First-principles data

Within DFT-r2SCAN, rhombohedral BaBiF₆ (space group R3̄m, rhombohedral) is found to have a hole mass (in the ab plane) of 5.6 m_e and a hole mass (along c) of 2.2 m_e.
orthorhombic KF₃ (space group P2₁2₁2₁, orthorhombic) was studied in DFT-r2SCAN, where its hole mass (along b) equals 13 m_e, its hole mass (along a) equals 17 m_e and its hole mass (along c) equals 26 m_e.
Within DFT-r2SCAN, monoclinic Y₂CuGe₂O₈ (space group Cm, monoclinic) is found to have a hole mass (at 2° from the normal to the bc plane) of 4.7 m_e, a hole mass (at 2° from c) of 13 m_e and a hole mass (along b) of 33 m_e.
Within r2SCAN+rVV10, triclinic C₁₀H₉N₃O₂S₂ (space group P1̄, triclinic) is found to have a hole mass (at 10° from [1−11]) of 1.9 m_e, a hole mass (at 32° from the normal to the bc plane) of 5.8 m_e and a hole mass (at 22° from [011]) of 21 m_e.